Computed values

Calculations on tetragonal VW2Ru9 in #123 with DFT (r2SCAN) yield a permittivity at 633 nm (ε1) of -6.2 and a permittivity at 633 nm (ε2) of 37.

Calculations on trigonal TiNb3V8 in #156 with DFT (r2SCAN) yield a permittivity at 633 nm (ε1) of -0.08 and a permittivity at 633 nm (ε2) of 38.

Calculations on La8Sb4AsSe3 in R-3m with r2SCAN+rVV10 yield a permittivity at 633 nm (ε1) of 8.5 and a permittivity at 633 nm (ε2) of 6.3.

With DFT (r2SCAN), we obtain for orthorhombic TaNb2W2 in #63 a permittivity at 633 nm (ε1) of -3.2 and a permittivity at 633 nm (ε2) of 22.

Calculations on 3C-BaRuO3 with DFT (r2SCAN) yield a permittivity at 633 nm (ε1) of 3.0 and a permittivity at 633 nm (ε2) of 1.3.

Calculations on tetragonal CuAgZn2 in #119 with DFT (r2SCAN) yield a permittivity at 633 nm (ε1) of -15 and a permittivity at 633 nm (ε2) of 13.

With DFT (r2SCAN), we obtain for tetragonal Ba3Sc2O7 in #139 a permittivity at 633 nm (ε1) of 1.0 and a permittivity at 633 nm (ε2) of 0.86.

With DFT (r2SCAN), we obtain for tetragonal V2WCr in #123 a permittivity at 633 nm (ε1) of 8.2 and a permittivity at 633 nm (ε2) of 31.

With DFT (r2SCAN), we obtain for hexagonal Sc4SeS3 in #194 a permittivity at 633 nm (ε1) of -8.5 and a permittivity at 633 nm (ε2) of 4.1.

Calculations on trigonal CsPaPt2Sb2 in #164 with r2SCAN+rVV10 yield a permittivity at 633 nm (ε1) of 9.3 and a permittivity at 633 nm (ε2) of 11.

Calculations on monoclinic La8MgAg2 in #12 with DFT (r2SCAN) yield a permittivity at 633 nm (ε1) of -14 and a permittivity at 633 nm (ε2) of 21.

Calculations on orthorhombic PrPtGa in #62 with DFT (r2SCAN) yield a permittivity at 633 nm (ε1) of -3.0 and a permittivity at 633 nm (ε2) of 13.

Calculations on rhombohedral AuZn2Sn4 in #166 with DFT (r2SCAN) yield a permittivity at 633 nm (ε1) of -25 and a permittivity at 633 nm (ε2) of 23.

With DFT (r2SCAN), we obtain for SrRh2Si in P63/mmc a permittivity at 633 nm (ε1) of -5.0 and a permittivity at 633 nm (ε2) of 17.

With r2SCAN+rVV10, we obtain for monoclinic Y6SnAs2Te3 in #12 a permittivity at 633 nm (ε1) of 6.0 and a permittivity at 633 nm (ε2) of 7.7.

With DFT (r2SCAN), we obtain for HfCoCuIn in F-43m a permittivity at 633 nm (ε1) of 1.4 and a permittivity at 633 nm (ε2) of 15.

Calculations on cubic Ag3Mg4F12 in #204 with DFT (r2SCAN) yield a permittivity at 633 nm (ε1) of 2.6 and a permittivity at 633 nm (ε2) of 0.00.

Calculations on rhombohedral SrNi2Zn in #166 with DFT (r2SCAN) yield a permittivity at 633 nm (ε1) of -1.4 and a permittivity at 633 nm (ε2) of 13.

Calculations on V2Ni6Cu in P42/mnm with DFT (r2SCAN) yield a permittivity at 633 nm (ε1) of 5.4 and a permittivity at 633 nm (ε2) of 42.

Calculations on tetragonal Y2HfPt9 in #123 with DFT (r2SCAN) yield a permittivity at 633 nm (ε1) of 26 and a permittivity at 633 nm (ε2) of 28.

With DFT (r2SCAN), we obtain for orthorhombic Ba2Pd3Zn in #25 a permittivity at 633 nm (ε1) of 3.3 and a permittivity at 633 nm (ε2) of 13.

Calculations on monoclinic Y4Ge2SeS in #10 with DFT (r2SCAN) yield a permittivity at 633 nm (ε1) of 4.7 and a permittivity at 633 nm (ε2) of 10.

With DFT (r2SCAN), we obtain for rhombohedral La3Pd8Ag in #160 a permittivity at 633 nm (ε1) of 0.96 and a permittivity at 633 nm (ε2) of 20.

With DFT (r2SCAN), we obtain for hexagonal Ir2ZnB in #194 a permittivity at 633 nm (ε1) of 0.06 and a permittivity at 633 nm (ε2) of 25.